DFT results

DFT-LDA gives the (100) face of In3Ga2As3Sb2 [Imm2, No. 44] (8.6 Å film) an ionization potential of 4.69 eV.

PET-MAD-S 1.6 (machine-learned potential) predicts that Sr2Ag3GaAl4 [P-4m2, No. 115] has a shear modulus (Hill average) of 26.90 GPa, a Young's modulus (Hill average) of 70.01 GPa, an elastic constant C11 of 98.08 GPa, an elastic constant C12 of 24.64 GPa, an elastic constant C13 of 51.07 GPa and an elastic constant C33 of 79.52 GPa.

HSE06 hybrid DFT predicts that the (010) face of LiMnF4 [P2_1/c, No. 14] (11.6 Å film) has a largest spin moment on one atom of 3.455 μB.

r2SCAN meta-GGA gives a Cl substitutional on O (site 2 of 2) in K3YB2O6 [Pnnm, No. 58] (1 in 24) a calculated widest gap near the Fermi level of 3.547 eV and a calculated gap between filled and empty levels of 0.000 eV.

r²SCAN+D4 gives a P substitutional on Te (site 1 of 2) in Cd4HgS3Te2 [Cm, No. 8] (1 in 6) a substitution energy of 1.28 eV.

GGA-PBEsol predicts that a (110) film of IrCu (about 8 Å thick ({110} on the underlying tetragonal axes)) has a calculated band gap of 0.00 eV.

r2SCAN meta-GGA predicts that a (110)-oriented film of Mn4FePtNi4 (about 9 Å thick (on the ordered crystal's own axes)) has a density of states within about 0.2 eV of the Fermi level of 0.358 states/eV per atom, a spin polarisation near the Fermi level of -19.47 % and a largest spin moment on one atom of 4.194 μB.

HSE06 hybrid DFT predicts that MnRh5In4 [P4/mmm] has a calculated band gap of 0.00 eV.